Simulation summary

amorphous Ga0.7Zr0.3O1.65 on Ge; DFT-r2SCAN (remark: a learned potential made the glass; this method failed its lab check); insulator density: 5.036 g/cm³; ε_inf (insulator): 3.700
a-Zr0.9P0.1O2.05/4H-SiC heterojunction; DFT-r2SCAN (remark: a learned potential made the glass); insulator density: 4.773 g/cm³; ε_inf (insulator): 4.103
a-Y0.9Mg0.1O1.45/4H-SiC heterojunction; DFT-r2SCAN (remark: a learned potential made the glass); insulator density: 4.702 g/cm³; ε_inf (insulator): 3.643
amorphous Tm0.7La0.3O1.5 on GaN; DFT-r2SCAN (remark: a learned potential made the glass); insulator density: 7.767 g/cm³; ε_inf (insulator): 3.812
amorphous Mg0.5Si0.5O0.91N0.39 on 4H-SiC; DFT-r2SCAN (remark: a learned potential made the glass); insulator density: 2.717 g/cm³; ε_inf (insulator): 2.877
a-HfO1.22N0.52/GaN heterojunction; DFT-r2SCAN (remark: a learned potential made the glass); insulator density: 9.632 g/cm³; ε_inf (insulator): 5.165
amorphous Sc0.6Ge0.4O1.7 on 4H-SiC; DFT-r2SCAN (remark: a learned potential made the glass); insulator density: 3.811 g/cm³; ε_inf (insulator): 3.462
a-SmO1.09N0.27/monolayer MoSe2 heterojunction; DFT-r2SCAN (remark: a learned potential made the glass; this method failed its lab check); insulator density: 7.062 g/cm³; ε_inf (insulator): 4.629
a-Hf0.6Y0.4O1.8/GaN heterojunction; DFT-r2SCAN (remark: a learned potential made the glass); insulator density: 7.385 g/cm³; ε_inf (insulator): 3.933
a-Ge0.8Si0.2O1.22N0.52/monolayer MoS2 heterojunction; DFT-r2SCAN (remark: a learned potential made the glass; this method failed its lab check); insulator density: 3.748 g/cm³; ε_inf (insulator): 3.080
a-HfO2/monolayer WSe2 heterojunction; DFT-r2SCAN (remark: a learned potential made the glass; this method failed its lab check); insulator density: 8.912 g/cm³; ε_inf (insulator): 4.128
a-ZrO1.45N0.36/monolayer WSe2 heterojunction; DFT-r2SCAN (remark: a learned potential made the glass; this method failed its lab check); insulator density: 5.311 g/cm³; ε_inf (insulator): 5.245
a-Hf2Nd2O7/4H-SiC heterojunction; DFT-r2SCAN (remark: a learned potential made the glass); insulator density: 7.869 g/cm³; ε_inf (insulator): 4.094
a-Ta0.7Si0.3O2.35/InGaAs2 heterojunction; DFT-r2SCAN (remark: a learned potential made the glass; this method failed its lab check); insulator density: 5.440 g/cm³; ε_inf (insulator): 3.288
amorphous Ga0.9Si0.1O1.55 on GaN; DFT-r2SCAN (remark: a learned potential made the glass); insulator density: 4.501 g/cm³; ε_inf (insulator): 3.117
a-Mg0.6Zn0.4O0.86N0.1/GaN heterojunction; DFT-r2SCAN (remark: a learned potential made the glass); insulator density: 3.851 g/cm³; ε_inf (insulator): 3.584
a-BeO/InP heterojunction; DFT-r2SCAN (remark: a learned potential made the glass; this method failed its lab check); insulator density: 2.383 g/cm³; ε_inf (insulator): 2.650
a-Si0.8P0.2O2.1/monolayer MoSe2 heterojunction; DFT-r2SCAN (remark: a learned potential made the glass; this method failed its lab check); insulator density: 2.182 g/cm³; ε_inf (insulator): 2.102
a-Si0.6Mg0.4O0.97N0.42/GaN heterojunction; DFT-r2SCAN (remark: a learned potential made the glass); insulator density: 2.635 g/cm³; ε_inf (insulator): 2.796
amorphous Si0.9Hf0.1O2 on monolayer MoTe2; DFT-r2SCAN (remark: a learned potential made the glass; this method failed its lab check); insulator density: 2.778 g/cm³; ε_inf (insulator): 2.253
a-Mg0.7Hf0.3O1.11N0.12/4H-SiC heterojunction; DFT-r2SCAN (remark: a learned potential made the glass); insulator density: 5.467 g/cm³; ε_inf (insulator): 3.466
a-Y0.7Sm0.3O1.5/GaAs heterojunction; DFT-r2SCAN (remark: a learned potential made the glass; this method failed its lab check); insulator density: 5.625 g/cm³; ε_inf (insulator): 3.854
a-La2Ti2O7/GaN heterojunction; DFT-r2SCAN (remark: a learned potential made the glass); insulator density: 5.027 g/cm³; ε_inf (insulator): 4.379
a-Dy0.6Si0.4O1.7/SiGe3 heterojunction; DFT-r2SCAN (remark: a learned potential made the glass; this method failed its lab check); insulator density: 6.035 g/cm³; ε_inf (insulator): 3.148
a-Ga2O3/Ge heterojunction; DFT-r2SCAN (remark: a learned potential made the glass; this method failed its lab check); insulator density: 4.987 g/cm³; ε_inf (insulator): 3.396
a-Si0.9Ga0.1O1.67N0.19/4H-SiC heterojunction; DFT-r2SCAN (remark: a learned potential made the glass); insulator density: 2.428 g/cm³; ε_inf (insulator): 2.313
a-In0.9Er0.1O1.5/monolayer WS2 heterojunction; DFT-r2SCAN (remark: a learned potential made the glass; this method failed its lab check); insulator density: 6.922 g/cm³; ε_inf (insulator): 4.390
a-HfO2/Si heterojunction; DFT-r2SCAN (remark: a learned potential made the glass; this method failed its lab check); insulator density: 8.912 g/cm³; ε_inf (insulator): 4.128
a-La0.8Be0.2O1.4/4H-SiC heterojunction; DFT-r2SCAN (remark: a learned potential made the glass); insulator density: 5.790 g/cm³; ε_inf (insulator): 4.056
a-Hf0.6Sn0.4O2/GaN heterojunction; DFT-r2SCAN (remark: a learned potential made the glass); insulator density: 7.640 g/cm³; ε_inf (insulator): 3.959
a-Mg0.8Nd0.2O1.1/GaN heterojunction; DFT-r2SCAN (remark: a learned potential made the glass); insulator density: 4.104 g/cm³; ε_inf (insulator): 3.270
a-Sn0.6Zn0.4O1.6/Si heterojunction; DFT-r2SCAN (remark: a learned potential made the glass; this method failed its lab check); insulator density: 5.931 g/cm³; ε_inf (insulator): 4.108